Computed values

wurtzite-type AlN with beryllium substituted on 12.5% and zirconium on 12.5% of the cation sites, zero stress, one Al36Be6Zr6N48 special quasirandom structure (SQS)
functional: DFT-LDA
remark: linear only in small fields
low-frequency dielectric constant for E ⊥ c, clamped cell: 10.04
low-frequency dielectric constant for E ∥ c, clamped cell: 15.53

wurtzite AlN doped with 33.3% Gd on the cation sites, (0001) film, -3% biaxial strain, one Al32Gd16N48 SQS
functional: r2SCAN+rVV10
remark: not checked against measurements
low-frequency dielectric constant for E ⊥ c, clamped cell: 11.12
low-frequency dielectric constant for E ∥ c, clamped cell: 12.50

wurtzite GaN doped with 50% Lu on the cation sites, zero stress, one Ga24Lu24N48 special quasirandom structure (SQS)
functional: hybrid DFT (HSE06)
remark: not checked against measurements
low-frequency dielectric constant for E ⊥ c, clamped cell: 10.73
low-frequency dielectric constant for E ∥ c, clamped cell: 14.17

wurtzite AlN doped with 29.2% Sc on the cation sites, zero stress, one Al34Sc14N48 special quasirandom structure (SQS)
functional: r2SCAN+rVV10
low-frequency dielectric constant for E ⊥ c, clamped cell: 9.24
low-frequency dielectric constant for E ∥ c, clamped cell: 12.30

wz-Al0.75Sc0.25N containing compensating V_cation (2.08% of cation sites) and V_N (2.08% of N sites), zero stress, one Al35Sc12N47 special quasirandom structure (SQS)
functional: DFT (r2SCAN)
low-frequency dielectric constant for E ⊥ c, clamped cell: 9.17
low-frequency dielectric constant for E ∥ c, clamped cell: 13.12

wurtzite-phase ZnO with an uncompensated oxygen vacancy concentration of 4.17% of O sites, Zn48O46 cell at its equilibrium lattice parameters
functional: DFT-LDA
remark: not checked against measurements
low-frequency dielectric constant for E ⊥ c, clamped cell: 9.59
low-frequency dielectric constant for E ∥ c, clamped cell: 10.26

wurtzite GaN doped with 16.7% La on the cation sites, (0001) film, +2% biaxial strain, one Ga40La8N48 SQS
functional: r2SCAN+rVV10
remark: not checked against measurements
low-frequency dielectric constant for E ⊥ c, clamped cell: 13.41
low-frequency dielectric constant for E ∥ c, clamped cell: 14.72

wurtzite-type GaN with magnesium substituted on 16.7% and zirconium on 16.7% of the cation sites, zero stress, one Ga32Mg8Zr8N48 special quasirandom structure (SQS)
functional: r2SCAN+rVV10
remark: not checked against measurements
low-frequency dielectric constant for E ⊥ c, clamped cell: 10.71
low-frequency dielectric constant for E ∥ c, clamped cell: 13.51